Calculated properties

When Pt substituting for Ni (site 1 of 3) in CoNi3CuAl5 (space group P4mm) (1 in 12) is calculated with DFT (r2SCAN) (remark: doubtful: it includes the strain energy of another functional's geometry), the ΔE_sub is -0.63 eV. We ran hybrid DFT (HSE06) on the Au_Rh defect in SrRhZnIn (space group R3m) (substituted fraction x = 1/8) and found that its ΔE_sub is -0.01 eV.